Calculated properties

With DD-r2SCAN, we obtain for Y substituting for Zr in m-ZrO₂ (N↑ − N↓ equivalent to 2 μB at q = +1 and 1 μB at q = 0, higher-lying local minimum at q = +1) (remark: the same atoms are lower as another defect; such values missed their lab check) a ħΩ (charge +1, +1/0 configuration coordinate) of 34 meV, a structural relaxation energy of the q = 0 state from the atomic positions of the q = +1 state of 1.30 eV, a dimensionless Huang–Rhys coupling constant S for the defect relaxing in charge state 0 from its charge +1 geometry of 31, a ħΩ (charge 0, +1/0 configuration coordinate) of 37 meV and a photoluminescence linewidth at 0 K for recombination of a conduction-band electron with the defect in charge state +1 of 0.58 eV.
Calculations on an O vacancy defect next to Ca substituting for Ga in beta-Ga₂O₃ (charge 0, spin 1/2, on the O site with 3 Ga at a mean 1.91 Å and the Ga site with 6 O at a mean 2.00 Å, about C1 symmetry, nucleus: O with 3 Ga at 1.83 to 1.95 Å, 1.83 Å from the atom with the most spin) with DFT-HSE06 (remark: this charge is never the stable one) yield a p-orbital spin population in the atom's PAW sphere of 0.051 electrons.
Calculations on an O atom (bonded to 2 Al at 1.76 to 1.84 Å and 1 Zn at 2.03 Å; 0.3 Å into the amorphous Al2O3 from the interface) in a stack of non-crystalline Al₂O₃ layer over a non-crystalline InGaZnO₄ underlayer with HSE06 ΔSCF (remark: atoms' shifts narrowly missed their lab check; one small model of the interface) yield an O 1s binding energy shift relative to the average inside the amorphous Al₂O₃ of -0.29 eV.
With LAK on r2SCAN geometries, we obtain for an O vacancy holding one H (charge 0; as H on metal; the missing O was bonded to 2 In and 1 Zn; nearest metals Zn at 1.9 Å, In at 2.1 Å, In at 2.9 Å, In at 3.2 Å and In at 3.4 Å) in amorphous InZnO_x (In/Zn = 1/1) (remark: not checked against measurements; a learned potential made the glass; it may ionize in a larger cell; this form is never the stable one in HSE06) a standard deviation of the full EPR spectrum due to In, Ga and H hyperfine splittings of 808.7 mT, a standard deviation of the full EPR spectrum due to In, Ga and H hyperfine splittings excluding the largest-contributing nucleus of 16.8 mT and a spin participation ratio (as a fraction of a cell of about 160 atoms) of 0.027.
Calculations on the bond-breaking step CH₃CH₂I* → CH₃CHI* + H* on fluorine-precovered ruthenium (0001), 11.8 F nm⁻² (1.02 nm² of surface per periodic cell) with harmonic transition-state theory on RPBE//rev-vdW-DF2 (remark: the barrier may be far too high, as the path may not begin at the reactant's lowest pose) yield a log10(kf/s⁻¹) at 200 °C of -14.1, a log10(kf/s⁻¹) at 300 °C of -9.5, a log10(kf/s⁻¹) at 400 °C of -6.3, a log10 of the site-normalized backward rate constant in s⁻¹ at unit coverages, 300 °C of 10.1 and a log10(sr) at 300 °C, with sr the reactive sticking coefficient without blocking by the layer of -24.7.
With rev-vdW-DF2//r2SCAN+rVV10, we obtain for the ligand transfer F* + Htfac → tfac* + HF (tfac = trifluoroacetylacetonate), which hands tfac to a top Zn atom (originally bonded to 4 F and 1 O) on (10-10) surface of fluorinated wurtzite-type ZnO, 11.9 F atoms/nm² (simulation cell with a 1.34 nm² cross-section parallel to the surface) (remark: not checked against measurements; the surface is metastable, as it has a lower form) an E_ads before reaction (negative = bound) of -0.70 eV, a ΔE (separated reactants → separated products) of -0.15 eV, an energy of the adsorbed product state with respect to the separated reactants of -0.46 eV, a reaction energy of the product desorption step of 0.31 eV and a ΔE (separated reactants → separated products, most stable surface structure found) of -0.17 eV.
Calculations on the formation of CH₃* and SiH₃* from SiH₃CH₃* on (10-11)-oriented hexagonal MoSi₂ with a terminating Si layer with harmonic transition-state theory on r2SCAN+rVV10//rev-vdW-DF2 (remark: the same calculation in rev-vdW-DF2 missed its lab check on barriers) yield a log10(kf/s⁻¹) at 200 °C of -5.8, a log10(kf/s⁻¹) at 300 °C of -2.8, a log10(kf/s⁻¹) at 400 °C of -0.7, a log10 of the site-normalized backward rate constant in s⁻¹ at unit coverages, 300 °C of -10.0 and a log10 of the probability of reaction per surface impingement from the gas at 300 °C of -15.0.
With ωB97M-V//ωB97X-D3(BJ), we obtain for gaseous Ru(vtms)(CO)4 (name: tetracarbonyl(vinyltrimethylsilane)ruthenium) (remark: not checked against measurements) a vertical ionization energy of 7.97 eV, an IE_ad of 7.13 eV, an adiabatic electron affinity (EA_a) of 0.62 eV and a vertical detachment energy of the anion of 1.75 eV.
Calculations on a CuInP₂S₆-type monolayer of AgAlP₂Se₆ (P up, relaxed from a polar starting geometry) with DFT (LDA) (remark: not checked against measurements; it has no polar well) yield a unit cell length a of 6.242 Å, a height difference h between the uppermost and lowermost atomic planes of 3.37 Å and an electrostatic potential jump across the slab, top minus bottom vacuum of 0.000 V.
Calculations on AlN (F-43m) (in shear on (111) along [1-10], other stresses relaxed) with HSE06 on r2SCAN geometries (remark: on a coarse k-mesh that may miss the band edges) yield an Eg at the highest stress reached with r2SCAN of 4.17 eV.
Calculations on an N atom (in C2H6NSb; bonded to 2 C and Sb) of the adsorbed product of the step O-Sb(NMe2)2* + H → O-Sb(NMe2)* + HNMe2 (earlier: Sb(NMe2)3 binds at O-H and loses NMe2 as HNMe2) on low-cristobalite SiO₂ (101) facet terminated by single silanols at 4.9/nm² (adsorbed at a surface density of 0.61 × 10¹⁴ per cm²) with r2SCAN+rVV10 (remark: the product may have lower forms) yield a d_N-C of 1.45 Å, a d_N-Sb of 2.01 Å and a height above the topmost non-hydrogen atom of the adsorbate-free surface of 1.5 Å.
Calculations on substitutionally I-doped w-CdSe (P6₃mc), I_Se at 1.39% site fraction of the Se sublattice, 2.4×10²⁰ cm⁻³ (ordered neutral dopants, r2SCAN+rVV10 lattice parameters of the pristine host, spin-orbit coupling neglected) with DFT-r2SCAN (remark: the same calculation in HSE06 missed its lab check) yield an optical bandgap increase with EF raised rigidly in the undoped host bands to give the same electron count of 0.905 eV, an electron optical mass (pristine host, rigid-band model, same carrier concentration) of 0.260 m_0 and an unscreened plasma frequency ħω_p (rigid-band model of the undoped host, same electron density) of 1.14 eV.